Formula	Space group	System	Functional	Remark	Result
2H-MoTe2	P6_3/mmc	substitutional P impurity at the Mo site, at the chemical-potential limit giving the lowest formation energy, Δμ(P) = -0.53 eV, Δμ(Mo) = -0.92 eV (elemental references)	r2SCAN+rVV10 with HSE06 band edges	not checked against measurements	formation energy in the +1 charge state with the Fermi level at the valence band maximum 2.39 eV; formation energy in the 0 charge state with the Fermi level at the valence band maximum 2.68 eV; formation energy in the -1 charge state with the Fermi level at the valence band maximum 3.35 eV; formation energy in the -2 charge state with the Fermi level at the valence band maximum 4.58 eV; formation energy in the -3 charge state with the Fermi level at the valence band maximum 6.08 eV; formation energy ΔEf with the Fermi level at the center of the bandgap 2.68 eV
AlN with dual cation substitution by Mg (16.7%) and Si (16.7%) in the layered-hexagonal (h-BN-type) phase, layers held planar	-	unstressed, disorder represented by a single Al32Mg8Si8N48 quasirandom cell	r2SCAN	not checked against measurements	E − Ewz 252.4 meV per formula unit